Simulation summary

| Compound | Space group | Method | Calculated least direct gap [eV] | Calculated band gap with spin-orbit coupling [eV] | Calculated least direct gap with spin-orbit coupling [eV] |
|---|---|---|---|---|---|
| RaBe$_2$As$_2$ | I4/mmm, tetragonal | HSE06 | 1.03 | 0.70 | 0.88 |